DFT results

r²SCAN predicts that a Hf-on-Mg substitution in MgO (space group Fm$\bar{3}$m) (+1 charge state with 1 unpaired e⁻) has an off-centre shift of hafnium relative to the lattice site of 0.00 Å.